Computed values

DFT (r2SCAN) gives orthorhombic Ba$_2$SrTi$_2$O$_7$ (Cmmm) a mixing enthalpy with respect to I4/mmm Sr$_3$Ti$_2$O$_7$ and I4/mmm Ba$_3$Ti$_2$O$_7$ of 8.592 meV per atom. DFT (r2SCAN) predicts that the (100) surface of Pb4CdS5 (Immm) (6.1 Å film) has a mean NN distance of 2.796 angstrom, a separation of the film's two opposite outermost atomic planes of 4.024 angstrom and a shortest interatomic contact of 2.676 angstrom. PET-MAD-S 1.6 (machine-learned potential) gives the (0001) facet of hexagonal ScZr$_3$In$_3$ (P6$_3$/m) (t$_{film}$ = 9.8 Å) a surface energy σ of 1.2 J m-2. DFT-PBEsol predicts that an aluminum-on-gallium substitution in rhombohedral Ni$_2$GaGeO$_6$ (R3) (1 out of 4) has a substitution energy E$_{sub}$ of -2.8 eV. DFT (r2SCAN) gives a neutral In vacancy (site 1 of 3) in In5GaSb6 (P1) (36-atom cell) a calculated energy separation between the highest filled and lowest empty states of 0.000 eV. SOGGA gives the (110) facet of tetragonal Co$_2$CuAl$_3$ (P4/mmm) (t$_{film}$ = 6.0 Å) a D(E) averaged from about 0.2 eV below to about 0.2 eV above E$_F$ of 0.576 states/eV per atom and a spin polarisation of the electronic states near the Fermi level of -13.15 %. HISS predicts that neutral antisite indium on the magnesium sublattice (site 5 of 5) in tetragonal Mg$_{12}$In$_3$Ga (P4/mmm) (calculated in a cell of 32 atoms) has a D(E) averaged from about 0.4 eV below to about 0.4 eV above E$_F$ of 0.337 states/eV per atom. r2SCAN+D4 predicts that a neutral copper interstitial in monoclinic In$_3$AlP$_2$As$_2$ (C2) (vs. pure elements, 32 atoms/cell) (remark: doubtful) has a formation energy of 1.9 eV. DFT (r2SCAN) gives the (11-20) surface of TiW6 (R-3) (11.8 Å film) a mean NN distance of 2.630 angstrom, a separation of the film's two opposite outermost atomic planes of 10.62 angstrom and a shortest interatomic contact of 2.534 angstrom. DFT-PBEsol predicts that Bi substituting for Cd (site 3 of 4) in Cd4Zn2S3Te3 (P1) (1 in 8) has a length of lattice vector a of 4.289 angstrom, a lattice parameter b of 7.510 angstrom, a lattice constant c of 11.07 angstrom, an average distance from the dopant site to its 4 nearest neighbors of 2.825 angstrom and a relative change in volume per atom of 1.834 %. DFT (r2SCAN) predicts that the (10$\bar{1}$1) facet of ilmenite-type ZnGeO$_3$ (t$_{film}$ = 12.4 Å) has an ionisation energy of 7.4 eV. PET-OMat-S (machine-learned potential) predicts that Ta6FeIr (Pm-3) has a Voigt–Reuss–Hill shear modulus of 84.82 GPa, a Hill-averaged Young's modulus of 224.8 GPa, an elastic tensor component C$_{11}$ of 386.7 GPa, an elastic tensor component C$_{12}$ of 127.8 GPa, an elastic tensor component C$_{44}$ of 63.50 GPa and a max. Γ phonon freq. (computed cell) of 261.5 cm-1. DFT-PBEsol predicts that tetragonal Ta$_3$B$_2$ (P4/mbm) has a D(E) averaged from about 0.4 eV below to about 0.4 eV above E$_F$ of 0.288 states/eV per atom. DFT (r2SCAN) predicts that a neutral vacant titanium site in trigonal Ta$_3$TiV$_2$C$_6$ (P3m1) (calculated in a cell of 48 atoms) has a D(E) averaged from about 0.4 eV below to about 0.4 eV above E$_F$ of 0.328 states/eV per atom. hybrid DFT (HSE06) predicts that a neutral vacant germanium site in orthorhombic Li$_2$ZnGeO$_4$ (Pmn2$_1$) (vs. pure elements, 32 atoms/cell) (remark: doubtful: it includes the strain energy of another functional's geometry) has a formation energy of 11.4 eV. hybrid DFT (HSE06) predicts that a silicon-on-tin substitution in kesterite Cu$_2$ZnSnS$_4$ (20% Si-doped) has a length of lattice vector a of 5.424 angstrom, a lattice constant c of 10.79 angstrom, an average distance from the dopant site to its 4 nearest neighbors of 2.158 angstrom and a relative change in volume per atom of -1.867 %. DFT (r2SCAN) predicts that a neutral vacant silicon site (9-fold site) in rhombohedral Pt$_2$NiSi$_4$ (R$\bar{3}$m) (calculated in a cell of 28 atoms) has a mean outward relaxation of the nearest neighbours around the defect of 0.030 angstrom and a largest host-atom relaxation distance of 0.113 angstrom. DFT (LDA) gives the (10$\bar{1}$0) facet of trigonal Pt$_2$AuSn$_6$ (P$\bar{3}$1m) (t$_{film}$ = 5.8 Å) a work function φ of 4.5 eV. N12 predicts that the (11-20) surface of Zr2NiP2 (P63/mmc) (3.7 Å film) has a work function φ of 3.8 eV. DFT-PBEsol predicts that tetragonal TiV$_2$ (I4/mmm) has a calculated band gap of 0.0 eV. optPBE-vdW predicts that the (110) surface of K2LiInAs2 (Cmce) (14.8 Å film) has an ionisation energy of 3.8 eV. hybrid DFT (HSE06) gives tetragonal MnCo$_5$Zn$_2$ (I4/mmm) a D(E) averaged from about 0.2 eV below to about 0.2 eV above E$_F$ of 0.281 states/eV per atom, a spin polarisation of the electronic states near the Fermi level of -19.90 % and a max. atomic spin moment m$_s$ of 3.585 μB. vdW-DF-C09 gives a neutral vacant yttrium site (next to 2 P, 1 S and 3 Se) in rhombohedral Y$_8$P$_3$Se$_4$S (R$\bar{3}$m) (calculated in a cell of 32 atoms) a D(E) averaged from about 0.4 eV below to about 0.4 eV above E$_F$ of 0.321 states/eV per atom. DFT-PBEsol gives LiAgMoO4 (I-4) a ΔE$_f$ of -1.6 eV per atom.